Q: What does r2SCAN give for a freestanding 0.77-nm-diameter nanowire oriented along the [111] direction of ScAl (Pm-3m, No. 221) (14 atoms per repeat, as Al7Sc7) (remark: partly reconstructed from the ideal cut; magnetic here, unlike the bulk, perhaps spuriously)?
A: The g(E_F), electronic density of states per atom at the Fermi level is 0.244 states/(eV atom).

Q: What does optB88-vdW//rev-vdW-DF2 give for I-precovered (5.9 atoms/nm²), Si-terminated C54-TiSi2(111) with adsorbed Si2H6 (1.36 nm² cell) (remark: the same calculation in rev-vdW-DF2 missed its lab check on clean surfaces; an adsorbed state may be short-lived; the layer has a lower arrangement that the search missed; it binds differently on the clean surface)?
A: The shift in adsorption energy vs. the clean surface (positive if weaker) is 0.01 eV.

Q: What does r2SCAN+rVV10 with HSE06 band edges + a hydrogenic model with r2SCAN's band mass give for K_{i} in rhombohedral Bi2Te3 (R-3m, No. 166) (in the growth that favours it most, with chemical potentials relative to the elements of -2.02 eV for K) (remark: a lower state may be missing; not converged with the cell's size; not checked against measurements)?
A: The E_f(q = 0, E_F = E_VBM) is 1.58 eV.

Q: What does RPBE//r2SCAN+rVV10 give for the ligand transfer F* + TiCl4 → Cl* + TiFCl3, which hands Cl to a top Sc atom (originally bonded to 6 F) on sixfold-coordinated site on ScF3(100) (1.62 nm² cell) (remark: r2SCAN+rVV10 missed its lab check on barriers; a higher saddle may lie on the way; a lower path may exist; a more strongly bound state lies off this path)?
A: The largest cumulative energy rise from any state to a later one on the reaction and desorption pathway is 0.40 eV.

Q: What does PBEsol on r2SCAN geometries give for solute Nb atoms in MoP (P-6m2, No. 187) (rich limits set by the pure elements or spontaneous vacancies, ignoring other compounds) (remark: the same calculation in r2SCAN missed its lab check; this route is in doubt)?
A: The equilibrium activation energy for diffusion by the Mo vacancy mechanism, relative to its most stable site (Mo-rich limit) is 6.60 eV and the activation energy for Mo-vacancy-mediated diffusion at equilibrium under P-rich conditions, referenced to the most stable site is 5.08 eV.

Q: What does r2SCAN+rVV10 give for SiMe3Cl adsorbed on bare tetragonal SrTiO3(001), TiO2-ended (coverage 0.83 per nm², intact) (remark: the real surface's reconstruction is left out; at best metastable, as a reacted form is lower in r2SCAN+rVV10)?
A: The surface distortion energy is 0.06 eV, the adsorbate distortion energy is 0.10 eV, the interaction energy between the deformed adsorbate and the deformed surface is -0.96 eV and the nonlocal dispersion contribution to the adsorption energy is -0.38 eV.

Task: estimate the r2SCAN+rVV10 result for one N2 molecule in amorphous Ga2O3 network (at one cell's bottleneck, centred 1.81 Å from the nearest atom of the undisturbed glass, closest contact N to O 2.26 Å) (remark: not checked against measurements; a learned potential made the glass; bonds of the glass change; for the intact gas, which may also react with the glass; the barrier is only a lower bound for its path).
Answer: activation energy for permeation, from the gas phase to the top of the easiest path through the glass 3.42 eV, energy barrier for diffusion along the easiest path through the glass (highest point minus lowest-energy site) 2.54 eV and zero-point energy correction to the permeation barrier 0.07 eV

Q: What does B2GP-PLYP-D3(BJ)//ωB97X-D3(BJ) give for the gas-phase dissociative electron attachment e⁻ + AlCl2(iPr-amd) → AlCl(iPr-amd)⁻ + Cl (iPr-amd: N,N'-diisopropylacetamidinato) (remark: not checked against measurements)?
A: The 0 K thermochemical threshold energy is 4.52 eV.

Task: estimate the r2SCAN result for a free-standing 1.25 nm thick (110) film of OsSi (Pm-3m) (6 atomic layers).
Answer: geometry-optimised interlayer separation (layers 1 and 2 from the top) 2.066 Å, geometry-optimised interlayer separation (layers 2 and 3 from the top) 2.073 Å and geometry-optimised interlayer separation (layers 3 and 4 from the top) 2.071 Å

Task: estimate the r2SCAN ΔSCF on r2SCAN+rVV10 geometries result for a Cl atom (in ClHInO; bonded to In; accepting an H bond from O) of the adsorbed product of the step O-InCl2* + H2O → O-InCl(OH)* + HCl (earlier: InCl3 monomer binds at O-H and loses Cl as HCl) on a-InGaZnO4 (6.9 OH/nm²) (coverage 0.86 per nm²) (remark: not checked against measurements; one small patch, and a learned potential made the glass; the surface is metastable, as it has a lower form; the product may have lower forms).
Answer: E_B(Cl 2p3/2) − E_B(Cl 2p3/2, Cl bonded to In in InCl3 gas) -2.40 eV, Cl 2p3/2 binding-energy shift excluding final-state relaxation, relative to Cl bound to In in gaseous InCl3 -1.34 eV and final-state component ΔE_final of the Cl 2p3/2 shift from Cl bonded to In in InCl3 gas -1.06 eV

Q: What does PW6B95-D3(BJ)//ωB97X-D3(BJ) give for the gas-phase silylation Ti(N(CH3)2)2Cl2 + Si2H6 → Ti(N(CH3)2)(SiH3)Cl2 + SiH3N(CH3)2 (remark: not checked against measurements)?
A: The enthalpy of the singlet transition state relative to the separated reactants at 298 K is 82.1 kJ mol⁻¹.

Q: What does transition-state theory on HSE06//r2SCAN+rVV10 with r2SCAN+rVV10's prefactor give for a single In adatom on Si(111), with one F on each top Si atom (remark: the same calculation in r2SCAN+rVV10 missed its lab check on barriers; the program warned about an electronic state; an idealized termination; only a scale, as the barrier is under 3 kT)?
A: The hop frequency per pathway in the easiest direction at 100 °C is 7.7e+10 s⁻¹, the hop frequency per pathway in the easiest direction at 250 °C is 1.7e+11 s⁻¹ and the hop frequency per pathway in the easiest direction at 400 °C is 2.6e+11 s⁻¹.

Task: estimate the r2SCAN+rVV10 result for a C atom (bonded to N and 3 C) of intact adsorbed Ta(NtBu)(NEt2)3 on bare Ru(0001) slab (coverage 0.63 per nm²).
Answer: bond distance R(C–N) 1.48 Å, shortest C–C bond 1.53 Å, max. C-C bond distance 1.55 Å and perpendicular height above the outermost heavy atom of the adsorbate-free substrate 3.1 Å

Task: estimate the r2SCAN result for Ar at the bcc-Mo Σ17 (530)[001] symmetric tilt grain boundary (one solute atom per 0.87 nm²) (remark: not checked against measurements).
Answer: energy change on moving the solute from a substitutional site in bulk Mo to its most stable site on either fracture surface -8.64 eV

Q: What does HSE06 on r2SCAN geometries give for an O atom (bonded to 2 In, 1 Ga and 1 Zn; 3.53 Å from the defect) at an O vacancy with one H 6.8 Å away (charge +1; as H on metal; the missing O was bonded to 2 In, 1 Ga and 1 Zn; the metals nearest to the vacant site are Zn at 1.9 Å, In at 1.9 Å, Ga at 2.3 Å, In at 2.5 Å and In at 3.4 Å) in amorphous In-Ga-Zn-O (In:Ga:Zn = 3:2:1) (remark: such values missed their lab check; a learned potential made the glass; includes a lasting rearrangement of the glass)?
A: The C_Q(¹⁷O) is 2.15 MHz.

Task: estimate the r2SCAN on HSE06 geometries result for Al on Hf's site next to Ti on Hf's site in monoclinic HfO2 (P21/c) (charge 0, spin 1/2, about C1 symmetry, nucleus: Ti with 7 O at 1.89 to 2.31 Å, part of the defect, 2.24 Å from the atom with the most spin) (remark: transition-metal guests' couplings missed their lab check; a lower, rearranged state exists; in a test radical the isotropic part was over 25% off the all-electron value).
Answer: isotropic HFCC of titanium-47 3.42 MHz and A_dip(⁴⁷Ti) (A∥ = A_iso + 2A_dip) -0.13 MHz

Task: estimate the HSE06 result for the C_{Ge}-H_{i} associate in diamond-cubic Ge (Fd-3m, No. 227) (at the measured lattice, charge 0, C3v symmetry).
Answer: H–C bond length at the defect (64-site supercell, single k-point) 1.107 Å

Task: estimate the transition-state theory with Eckart tunneling on PBE0-D3(BJ)//ωB97X-D3(BJ) result for the protonolysis reaction TaH2Cl3(g) + H2(g) → TaH3Cl2(g) + HCl(g) (remark: the same calculation in ωB97M-V missed its lab check on rates).
Answer: log10(k_∞/cm³ molecule⁻¹ s⁻¹) at 100 °C -29.5, log10(k_∞/cm³ molecule⁻¹ s⁻¹) at 200 °C -25.6, log10(k_∞/cm³ molecule⁻¹ s⁻¹) at 300 °C -23.1 and log10(k_∞/cm³ molecule⁻¹ s⁻¹) at 400 °C -21.3

Q: What does RPBE//r2SCAN+rVV10 give for the reaction Cu(NH3)* + Br* → Cu vacancy + CuBr(NH3)(g) at a top Cu atom (originally bonded to 3 Br) on CuBr (110) (1.78 nm² cell) (remark: not checked against measurements; the whole slab distorted, so it may not be the real surface)?
A: The energy required for desorption of the etch product is 0.40 eV.

Task: estimate the r2SCAN+rVV10 result for polar orthorhombic (Pca21) Hf0.5Zr0.5O2 with La on 6.25% of the cation sites and H on 3.12% of the anion sites (stress-free, one quasi-random Hf15Zr15La2O62H2 cell, single domain, axis 1 the long one and 3 along the polarization as counted from fluorite) (remark: not checked against measurements).
Answer: piezoelectric coefficient e33 -1.57 C m⁻², piezoelectric coefficient e31 -1.62 C m⁻², piezoelectric coefficient e32 -1.62 C m⁻², piezoelectric coefficient e15 -0.25 C m⁻² and piezoelectric coefficient e24 0.59 C m⁻²

Q: What does PBEsol ΔSCF on r2SCAN geometries give for an N atom (bonded to 6 Ti at 2.06 to 2.13 Å; 3.0 Å from the defect's centre; 1.2 Å into the electrode from the electrode's outer plane that the polarization points towards) at O on N's site (1.2 Å into the electrode from the electrode's outer plane that the polarization points towards) in a stack of orthorhombic-phase Hf0.5Zr0.5O2 with TiN(111) top and bottom electrodes (remark: atoms' shifts narrowly missed their lab check; one small model of the interface; the stack's own moments are left out)?
A: The N 1s binding energy shift with respect to the same atom without the defect is 0.13 eV, the initial-state N 1s binding energy shift relative to the same atom in the defect-free structure is 0.10 eV and the N 1s ΔBE, final-state part (with defect minus without, same atom) is 0.03 eV.

Task: estimate the r2SCAN+rVV10//rev-vdW-DF2 result for Ir(CH2CHCH2)(CO)3(ads) → Ir(CO)3(ads) + CH2CHCH2(ads) on O-covered Ir(211), initial O coverage 7.7 atoms nm⁻² (1.82 nm² cell) (remark: the same calculation in rev-vdW-DF2 missed its lab check on clean surfaces' barriers; the barrier may be too high, as the path starts above the reactants' lowest state; a lower path may have been missed).
Answer: apparent activation barrier, referenced to the gas-phase reactant -2.15 eV

Task: estimate the LDA result for polar o-ZrO2 co-doped on the cation sublattice with Ba (3.12%) and Ta (6.25%) (stress-free, one quasi-random Zr29Ta2BaO64 cell, uniform polarization reversal with oxygen crossing the cation planes, through Pbcm) (remark: the same calculation in r2SCAN+rVV10 missed its lab check; real films switch at far lower fields).
Answer: E_c,int from the path's maximum slope, forward direction 15.5 MV/cm and intrinsic coercive field for backward switching, from the steepest slope of the energy path 15.2 MV/cm

Task: estimate the r2SCAN result for Er_{Al} in ordered Sc0.125Al0.875N (Cm, No. 8) (an ordered alloy, on the 2a site with 4 N neighbours at a mean 1.91 Å).
Answer: erbium Bader net charge at a total defect charge of 0 1.90 e